{"compound": "Hf5Hg", "space_group": "P4/mmm", "method": "MS-PBEl", "electronic DOS in a window of about ±0.2 eV centered on the Fermi energy [states/eV per atom]": 1.147}
{"compound": "Bi2AsN", "space_group": "P4/mmm", "method": "optB88-vdW", "electronic DOS in a window of about ±0.2 eV centered on the Fermi energy [states/eV per atom]": 0.213}
{"compound": "Ag2 Au1", "space_group": "Immm, no. 71", "method": "rSCAN", "electronic DOS in a window of about ±0.2 eV centered on the Fermi energy [states/eV per atom]": 0.257, "average Fermi velocity [10⁵ m/s]": 11.98}
{"compound": "Au1 Hf1 In1 Zn1", "space_group": "F-43m, no. 216", "method": "r2SCAN", "electronic DOS in a window of about ±0.2 eV centered on the Fermi energy [states/eV per atom]": 0.286, "polarization-averaged intraband plasma energy [eV]": 3.825, "direction-averaged ρλ [10⁻¹⁶ Ω m²]": 22.00}
{"compound": "HfZrZn2Cu2Al2", "space_group": "P-4m2", "method": "r2SCAN", "electronic DOS in a window of about ±0.2 eV centered on the Fermi energy [states/eV per atom]": 0.283}
{"compound": "Sc2ZnIn", "space_group": "P4/mmm", "method": "WC", "electronic DOS in a window of about ±0.2 eV centered on the Fermi energy [states/eV per atom]": 0.769, "average Fermi velocity [10⁵ m/s]": 2.785}
{"compound": "Hf2ZrNbN4", "space_group": "P3m1", "method": "r²SCAN+rVV10", "electronic DOS in a window of about ±0.2 eV centered on the Fermi energy [states/eV per atom]": 0.341}
{"compound": "Al1 Hf1 Pd1 Pt1", "space_group": "F-43m, no. 216", "method": "r2SCAN", "electronic DOS in a window of about ±0.2 eV centered on the Fermi energy [states/eV per atom]": 0.506, "average Fermi velocity [10⁵ m/s]": 5.327, "polarization-averaged intraband plasma energy [eV]": 4.957, "direction-averaged ρλ [10⁻¹⁶ Ω m²]": 11.60}
{"compound": "As3 S1 Sc4", "space_group": "Cmmm, no. 65", "system": "(001)-plane biaxial strain: +2%, cell clamped out of plane", "method": "HSE06", "electronic DOS in a window of about ±0.2 eV centered on the Fermi energy [states/eV per atom]": 0.216, "energy difference ΔE with respect to the unstrained lattice [meV atom⁻¹]": 10.96, "average of the two in-plane principal stresses (tension taken as positive) [GPa]": 4.251}
{"compound": "Co1 Cu1 Pt1 Ti1", "space_group": "F-43m, no. 216", "method": "LDA", "electronic DOS in a window of about ±0.2 eV centered on the Fermi energy [states/eV per atom]": 0.448, "average Fermi velocity [10⁵ m/s]": 3.261}
{"compound": "Pb1 Si1", "space_group": "Ibam, no. 72", "system": "using the SiSn cell parameters", "method": "HSE06", "remark": "doubtful", "electronic DOS in a window of about ±0.2 eV centered on the Fermi energy [states/eV per atom]": 0.468}
{"compound": "Ge3 Pb5", "space_group": "R3m, no. 160", "method": "PBEsol", "electronic DOS in a window of about ±0.2 eV centered on the Fermi energy [states/eV per atom]": 0.241}
{"compound": "C2 Mo2 Nb1 Ti1", "space_group": "Pm, no. 6", "method": "r²SCAN+rVV10", "electronic DOS in a window of about ±0.2 eV centered on the Fermi energy [states/eV per atom]": 0.405}
{"compound": "Au2 Ti1 Zn1", "space_group": "Fm-3m, no. 225", "method": "PBEsol", "electronic DOS in a window of about ±0.2 eV centered on the Fermi energy [states/eV per atom]": 0.536, "average Fermi velocity [10⁵ m/s]": 4.841, "polarization-averaged intraband plasma energy [eV]": 4.800, "direction-averaged ρλ [10⁻¹⁶ Ω m²]": 11.60}
{"compound": "Ga1 Ge2 Sb1", "space_group": "I-42d, no. 122", "method": "MS2", "electronic DOS in a window of about ±0.2 eV centered on the Fermi energy [states/eV per atom]": 0.016}
{"compound": "Ca1 Cu1 Ga1 La1", "space_group": "F-43m, no. 216", "method": "LDA", "electronic DOS in a window of about ±0.2 eV centered on the Fermi energy [states/eV per atom]": 0.654, "average Fermi velocity [10⁵ m/s]": 4.573}
{"compound": "Al3 Ni1 Ru2", "space_group": "P4/mmm, no. 123", "method": "HSE06", "electronic DOS in a window of about ±0.2 eV centered on the Fermi energy [states/eV per atom]": 0.295}
{"compound": "Mn1 S6 V2", "space_group": "C2/m, no. 12", "method": "LDA", "electronic DOS in a window of about ±0.2 eV centered on the Fermi energy [states/eV per atom]": 0.426, "near-EF spin polarization [%]": -29.29, "largest atomic spin magnetic moment [μB]": 1.524}
{"compound": "Nb2 Pt1 Si2", "space_group": "Immm, no. 71", "system": "using the Nb2NiSi2 cell parameters", "method": "r2SCAN", "electronic DOS in a window of about ±0.2 eV centered on the Fermi energy [states/eV per atom]": 0.300, "polarization-averaged intraband plasma energy [eV]": 3.832, "direction-averaged ρλ [10⁻¹⁶ Ω m²]": 18.63}
{"compound": "Rb1 Te3 V1", "space_group": "C222_1, no. 20", "method": "PBEsol", "electronic DOS in a window of about ±0.2 eV centered on the Fermi energy [states/eV per atom]": 0.273, "Voigt–Reuss–Hill shear modulus [GPa]": 10.51, "Hill-averaged Young's modulus [GPa]": 27.12, "Hill-averaged Poisson ratio": 0.290, "polycrystalline longitudinal sound velocity [km/s]": 2.514, "vt (polycrystal) [km/s]": 1.367}
{"compound": "Li3Zn", "space_group": "I4/mmm", "method": "PBEsol", "electronic DOS in a window of about ±0.2 eV centered on the Fermi energy [states/eV per atom]": 0.391, "average Fermi velocity [10⁵ m/s]": 8.295}
{"compound": "Mo3 Nb4 Pt1", "space_group": "Pmmm, no. 47", "method": "HSEsol", "electronic DOS in a window of about ±0.2 eV centered on the Fermi energy [states/eV per atom]": 0.467}
{"compound": "Mo1 S3 Te1 Zr1", "space_group": "P3m1, no. 156", "method": "LDA (VWN)", "electronic DOS in a window of about ±0.2 eV centered on the Fermi energy [states/eV per atom]": 0.734, "largest atomic spin magnetic moment [μB]": 0.000}
{"compound": "ThSiSe", "space_group": "I4/mmm", "system": "+1.5% shear strain between [110] and [001]", "method": "HSE06", "electronic DOS in a window of about ±0.2 eV centered on the Fermi energy [states/eV per atom]": 0.075, "energy difference ΔE with respect to the unstrained lattice [meV atom⁻¹]": 1.032, "τ_shear [GPa]": 0.945}
{"compound": "As1 Ge3 Nb1 Ta1", "space_group": "Cm, no. 8", "method": "SOGGA", "electronic DOS in a window of about ±0.2 eV centered on the Fermi energy [states/eV per atom]": 0.515}
{"compound": "Ba1 Mg1 Zn1", "space_group": "P4/nmm, no. 129", "method": "r2SCAN", "remark": "doubtful: the average over energy may be far from the value at the Fermi level itself, and can even change the other way", "electronic DOS in a window of about ±0.2 eV centered on the Fermi energy [states/eV per atom]": 0.748}
{"compound": "Al1 Ga1 Ni1 Pd1", "space_group": "P4mm, no. 99", "method": "LDA", "electronic DOS in a window of about ±0.2 eV centered on the Fermi energy [states/eV per atom]": 0.358, "average Fermi velocity [10⁵ m/s]": 7.740}
{"compound": "Ba2 Co1 Fe1 Mn2 P4", "space_group": "C222, no. 21", "system": "under 9 GPa pressure", "method": "HSE06", "electronic DOS in a window of about ±0.2 eV centered on the Fermi energy [states/eV per atom]": 0.379}
{"compound": "Ca1 In1 Li2 S4", "space_group": "I-42m, no. 121", "system": "using the CaAg2InS4 cell parameters", "method": "HSEsol", "electronic DOS in a window of about ±0.2 eV centered on the Fermi energy [states/eV per atom]": 0.706}
{"compound": "molybdenum diphosphide", "space_group": "Cmc2_1, no. 36", "system": "uniaxially strained by -1% along [100]", "method": "r2SCAN", "electronic DOS in a window of about ±0.2 eV centered on the Fermi energy [states/eV per atom]": 0.153, "energy difference ΔE with respect to the unstrained lattice [meV atom⁻¹]": 1.286, "stress along the uniaxial loading direction (positive for tension) [GPa]": -2.852}
{"compound": "Fe3 Pb1 Sb2", "space_group": "P-6m2, no. 187", "method": "BEEF-vdW", "electronic DOS in a window of about ±0.2 eV centered on the Fermi energy [states/eV per atom]": 0.831, "near-EF spin polarization [%]": -40.23, "largest atomic spin magnetic moment [μB]": 2.504}
{"compound": "As1 Ba1 Ga1 Rh2", "space_group": "I4mm, no. 107", "system": "-0.5% isotropic strain within the (100) plane", "method": "r2SCAN", "electronic DOS in a window of about ±0.2 eV centered on the Fermi energy [states/eV per atom]": 0.266, "energy difference ΔE with respect to the unstrained lattice [meV atom⁻¹]": 0.376, "average of the two in-plane principal stresses (tension taken as positive) [GPa]": -0.592}